Simulation summary

Pt3NiGeSi3 in Pm, (001)-plane biaxial strain: +0.8%; DFT-PBE; near-Fermi-level density of states (DOS, window half-width ≈ 0.2 eV) 0.287 states/eV per atom; energy difference ΔE with respect to the unstrained lattice 1.279 meV atom⁻¹; avg. in-plane stress (+ = tension) 1.808 GPa
ZrGeO4 in P-4m2; GW (G₀W₀@LDA); calculated VBM–CBM gap 2.23 eV
KLiNb2O6 in R3; DFT-PBE; E_form -2.52 eV/atom
MgCd3Zn2S6 in P3m1, +0.75% uniaxial strain along [1-100]; PET-OMat-S (machine-learned potential); volume per atom 23.7 Å³/atom
Ru5NiGe3Si3 in Imm2; SevenNet-l3i5 (machine-learned potential); E_form -0.37 eV/atom
Sr2TiTaO6 in P4/mmm, under uniaxial strain of -3% in the [100] direction; WC; near-Fermi-level density of states (DOS, window half-width ≈ 0.2 eV) 0.193 states/eV per atom; energy difference ΔE with respect to the unstrained lattice 13.71 meV atom⁻¹; uniaxial stress (+ tensile, − compressive) -12.17 GPa
LiCuF2 in P4/mmm; SevenNet-l3i5 (machine-learned potential) (remark: doubtful: it relaxed to a cell whose proportions differ from the given one's by over 8%); wavenumber of the lowest-lying optical phonon at the Brillouin zone centre (negative if imaginary) -128.2 cm⁻¹
GeSn4C5 in R3m; DFT (LDA) (remark: doubtful: it includes the strain energy of another functional's geometry); E_form 0.94 eV/atom
Tl3NbSe4 in I-43m; revPBE; volume per atom 34.1 Å³/atom
Co2Cu in I4/mcm; PET-OMat-S (machine-learned potential); volume per atom 11.8 Å³/atom
RuCoNiAl6 in P3m1; SevenNet-0 (machine-learned potential) (remark: without LO-TO splitting); ω_max(Γ) 297 cm⁻¹
MnPtAs in F-43m; DFT-PBE; elastic stiffness constant C12 114.3 GPa; elastic stiffness constant C44 26.04 GPa; largest atomic spin magnetic moment 3.813 μB; unscreened plasma energy averaged over polarisation directions 4.059 eV; mean ρ_0 × λ over crystal directions 19.38 10⁻¹⁶ Ω m²; Poisson's ratio (Voigt–Reuss–Hill average) 0.429
ThCN in C2/m, (100)-plane biaxial strain: -1%; DFT (r2SCAN); ε_s 19.2
Hf3ZrS3Se5 in P3m1; PBE+D3(BJ); volume per atom 23.2 Å³/atom
Pt7Si4 in P-6m2; rSCAN; volume per atom 15.6 Å³/atom
MgCdZn2S4 in P3m1, (0001) plane strained biaxially by +1%, remaining dimensions unchanged; DFT-PBEsol; ε_s 8.8
Sn2GeTe3 in P-3m1, under uniaxial strain of +1.6% in the [1-100] direction; PET-OMat-S (machine-learned potential); energy difference ΔE with respect to the unstrained lattice 0.915 meV atom⁻¹; uniaxial stress (+ tensile, − compressive) 0.607 GPa
zinc-blende aluminum monophosphide in F-43m; DFT-PBEsol (remark: without LO-TO splitting); ω_max(Γ) 435 cm⁻¹; vs expt.: zone-centre TO phonon = 54.6 meV (300 K)
defect chalcopyrite cadmium gallium telluride, uniaxial [001] strain of +1.5%, laterally clamped; DFT-PBEsol; calculated VBM–CBM gap 1.08 eV
MoCoNiSi6 in P3m1; DFT-PBEsol; E_form -0.36 eV/atom
AgZr2 in Cmmm; PET-MAD-S 1.6 (machine-learned potential); E_form 0.04 eV/atom
ditantalum pentoxide (Ta2O5) in Cmmm, (001)-plane biaxial strain: -2.4%; DFT-PBEsol; maximum first-shell Ta–neighbour separation r_max 2.143 Å; relative change in the (001) interplanar spacing 0.267 %
BaInAs in P3m1; SevenNet-0+D3(BJ) (machine-learned potential); wavenumber of the lowest-lying optical phonon at the Brillouin zone centre (negative if imaginary) 74.49 cm⁻¹
WVSe2Te2, 2D sheet, uniaxial strain of +3% parallel to the shortest primitive vector; DFT-PBEsol (remark: doubtful); workfunction 4.77 eV